{"compound": "LiAlO2", "space_group": "R-3m", "method": "DFT (r2SCAN)", "modulus of rigidity (G) [GPa]": 82, "E-modulus [GPa]": 209}
{"compound": "tetragonal KNb4O6", "space_group": "P4/mmm, #123", "method": "DFT (PBE)", "modulus of rigidity (G) [GPa]": 99, "E-modulus [GPa]": 252}
{"compound": "BeAuF5", "space_group": "C2/c", "method": "r²SCAN+rVV10", "modulus of rigidity (G) [GPa]": 26, "E-modulus [GPa]": 67}
{"compound": "hexagonal BaAg5", "space_group": "P6/mmm, #191", "method": "r²SCAN+rVV10", "modulus of rigidity (G) [GPa]": 18, "E-modulus [GPa]": 50}